Computed values

1T-chromium disulfide was studied in LDA (remark: doubtful: the cells may be in different spin or electronic states, so their differences needn't come from the stated change), where its net magnetic moment μ equals 0.68 μB/atom. Within PBEsol, rhombohedral Co₂LaSi (R3̄m) (on the lattice of LaPt2Si) is found to have a net magnetic moment μ of 0.10 μB/atom.